Computed values

[r2SCAN, by a search for non-collinear orders] SrMnO2 (space group P63mc): total magnetization from a noncollinear calculation = 0.00 μB per formula unit
[r2SCAN+U+rVV10, by a search for non-collinear orders] MnNbI4 (space group P-3m1): total magnetization from a noncollinear calculation = 4.98 μB per formula unit
[r2SCAN, by a search for non-collinear orders] Co3GaSn2 (space group P6/mmm): total magnetization from a noncollinear calculation = 0.00 μB per formula unit
[r2SCAN, by a search for non-collinear orders] NaCo2InS4 (space group P-3m1): total magnetization from a noncollinear calculation = 0.00 μB per formula unit
[r2SCAN+rVV10, by a search for non-collinear orders] MgMn4Se5 (space group I-4): total magnetization from a noncollinear calculation = 0.00 μB per formula unit
[r2SCAN, by a search for non-collinear orders] NaMnInS3 (space group R3m): total magnetization from a noncollinear calculation = 0.00 μB per formula unit
[r2SCAN+rVV10, by a search for non-collinear orders] BaMn5Sb4 (space group I-4m2): total magnetization from a noncollinear calculation = 2.47 μB per formula unit
[r2SCAN, by a search for non-collinear orders] tetragonal FeV2O4: total magnetization from a noncollinear calculation = 0.00 μB per formula unit
[r2SCAN, by a search for non-collinear orders] MnMoN2 (space group Pbcm): total magnetization from a noncollinear calculation = 0.00 μB per formula unit
[r2SCAN+U, by a search for non-collinear orders] MnPd2F6 (space group Aea2): total magnetization from a noncollinear calculation = 0.00 μB per formula unit
[r2SCAN, by a search for non-collinear orders] CaFe4Al8 (space group I4/mmm): total magnetization from a noncollinear calculation = 7.74 μB per formula unit
[r2SCAN, by a search for non-collinear orders] NbMnP (space group P-62m): total magnetization from a noncollinear calculation = 0.00 μB per formula unit
[r2SCAN, by a search for non-collinear orders] Tl4Ca3Mn2S7 (space group P3m1): total magnetization from a noncollinear calculation = 0.00 μB per formula unit
[r2SCAN, by a search for non-collinear orders] L12 Mn3Ge (space group Pm-3m): total magnetization from a noncollinear calculation = 3.68 μB per formula unit
[r2SCAN, by a search for non-collinear orders] CdFe3S4 (space group P-43m): total magnetization from a noncollinear calculation = 0.00 μB per formula unit
[r2SCAN+U, by a search for non-collinear orders] Fe2O3 (space group I212121): total magnetization from a noncollinear calculation = 2.50 μB per formula unit